First-principles data

At the DFT-r2SCAN level, P-site Ge (Ge_{P}) in zincblende aluminium phosphide [F4̄3m] (charge -1) shows a distance from Ge to Al (the 4 nearest Al) of 2.39 Å and a stretching force constant between Ge and Al (the 4 nearest Al) of 7.9 eV/Å².